Relaxed structures from a DFT study of B on Ga's site next to Mn on Ga's site in GaN (P63mc)

They can include metastable forms, forms that only their symmetry keeps from distorting, and reference structures, such as a clean host or a free molecule. Many lattices were held, and may come from another functional. Learned potentials proposed many of the starting structures, and made any amorphous part.

A supercell with the defect (1 B, 76 Ga, 1 Mn and 78 N atoms, net moment 4 μB), relaxed in HSE06:
156
Lattice="11.1438 -2.7574 5.1846 -1.592 -8.2721 10.3692 6.3679 -5.5148 -10.3692" pbc="T T T"
N 7.955 -6.438 -8.417
Ga 6.371 -7.365 -7.773
N 4.792 -4.592 -5.866
N 6.374 -7.363 -5.817
N 9.57 -7.346 -5.827
N 12.792 -7.344 -5.816
Ga 6.356 -9.2 -5.169
Ga 4.784 -6.43 -5.195
Ga 7.967 -6.425 -5.206
Ga 11.173 -6.43 -5.19
N 6.347 -9.207 -3.199
N 9.555 -9.188 -3.242
N 12.739 -9.195 -3.226
N 15.926 -9.202 -3.226
N 4.783 -6.435 -3.23
N 7.963 -6.431 -3.244
N 11.152 -6.433 -3.234
N 3.188 -3.676 -3.238
N 6.368 -3.677 -3.236
Ga 15.949 -7.346 -2.657
Ga 7.968 -10.119 -2.613
Ga 11.142 -10.11 -2.594
Ga 14.331 -10.113 -2.587
Ga 6.379 -7.355 -2.588
Ga 12.743 -7.355 -2.595
Ga 9.556 -7.349 -2.603
Ga 4.776 -4.595 -2.592
Ga 7.961 -4.594 -2.594
Ga 4.781 -10.182 -2.535
N 7.96 -10.114 -0.689
N 11.138 -10.11 -0.639
N 14.331 -10.119 -0.628
N 3.225 -7.417 -0.63
N 12.742 -7.358 -0.639
N 6.398 -7.345 -0.619
N 9.558 -7.346 -0.646
N 4.769 -4.59 -0.636
N 7.965 -4.582 -0.636
N 11.141 -4.59 -0.634
N 3.151 -1.804 -0.637
N 6.127 -12.756 -0.55
N 4.776 -10.45 -0.517
B 4.761 -11.981 0.005
Ga 11.109 -11.95 -0.008
Ga 14.328 -11.959 0.016
Ga 7.862 -11.925 -0.015
Ga 3.212 -9.28 0.016
Mn 6.289 -9.234 -0.036
Ga 9.533 -9.189 -0.02
Ga 12.736 -9.199 0.001
Ga 4.787 -6.436 0.01
Ga 7.976 -6.422 0.006
Ga 11.151 -6.434 -0.005
Ga 14.339 -6.438 -0.015
Ga 3.172 -3.66 0
Ga 6.366 -3.672 0.002
Ga 1.542 -0.871 0.003
N 4.766 -11.967 1.686
N 11.139 -11.953 1.948
N 7.944 -11.939 1.937
N 6.314 -9.166 1.942
N 9.542 -9.189 1.94
N 1.596 -6.441 1.95
N 9.558 -14.705 1.955
N 14.351 -11.976 1.986
N 3.169 -9.201 1.958
N 12.745 -9.206 1.959
N 4.768 -6.422 1.958
N 7.963 -6.422 1.961
N 11.149 -6.438 1.952
N 3.18 -3.672 1.956
N 6.37 -3.672 1.956
N 9.559 -3.656 1.978
Ga 6.331 -12.854 2.515
Ga 4.758 -10.158 2.519
Ga 9.537 -12.861 2.578
Ga 12.732 -12.871 2.593
Ga 7.938 -10.097 2.56
Ga 11.138 -10.113 2.583
Ga 14.343 -10.129 2.597
Ga 3.185 -7.361 2.591
Ga 9.552 -7.352 2.588
Ga 12.743 -7.362 2.587
Ga 6.359 -7.338 2.589
Ga 1.592 -4.603 2.596
Ga 4.775 -4.586 2.593
Ga 7.967 -4.582 2.6
Ga 11.145 -4.602 2.596
Ga 3.184 -1.831 2.588
Ga 6.38 -1.834 2.597
N 6.351 -12.861 4.492
N 9.551 -12.866 4.534
N 12.74 -12.874 4.544
N 1.583 -10.109 4.55
N 4.773 -10.13 4.497
N 7.954 -10.104 4.52
N 11.15 -10.115 4.539
N 3.184 -7.354 4.548
N 9.554 -7.353 4.543
N 12.748 -7.374 4.544
N 6.373 -7.337 4.546
N 4.787 -4.587 4.548
N 11.147 -4.612 4.546
N 14.552 -15.518 4.64
N 1.59 -4.6 4.558
N 7.994 -4.556 4.555
Ga 12.817 -14.7 5.191
Ga 4.778 -11.95 5.177
Ga 11.145 -11.954 5.179
Ga 7.948 -11.949 5.153
Ga 3.189 -9.2 5.168
Ga 6.358 -9.189 5.156
Ga 9.551 -9.194 5.172
Ga 12.759 -9.221 5.179
Ga 1.582 -6.446 5.191
Ga 4.775 -6.429 5.187
Ga 7.972 -6.415 5.183
Ga 11.153 -6.447 5.184
Ga 3.189 -3.671 5.177
Ga 6.384 -3.669 5.19
Ga 9.605 -3.634 5.195
N 12.741 -14.707 7.139
N 7.953 -11.951 7.115
N 11.138 -11.952 7.133
N 3.184 -9.196 7.128
N 6.359 -9.191 7.119
N 9.547 -9.195 7.128
N 4.764 -6.436 7.144
N 7.955 -6.434 7.138
N 11.145 -6.444 7.139
N 1.562 -6.453 7.151
Ga 9.545 -12.865 7.773
Ga 12.723 -12.871 7.781
Ga 1.587 -10.105 7.774
Ga 4.774 -10.109 7.775
Ga 7.951 -10.113 7.76
Ga 11.142 -10.114 7.766
Ga 3.165 -7.358 7.776
Ga 6.361 -7.356 7.776
Ga 9.548 -7.356 7.771
Ga -0.051 -7.336 7.829
N 4.767 -10.102 9.734
N 7.952 -10.108 9.716
N 11.14 -10.113 9.719
N 6.352 -7.353 9.74
N 9.546 -7.354 9.725
N 3.118 -7.346 9.733
Ga 7.962 -11.934 10.382
Ga 11.14 -11.94 10.381
Ga 3.167 -9.184 10.37
Ga 6.37 -9.195 10.381
Ga 9.548 -9.194 10.35
N 11.138 -11.932 12.345
N 6.393 -9.202 12.347
N 9.55 -9.201 12.288
Ga 8.005 -10.091 13.017
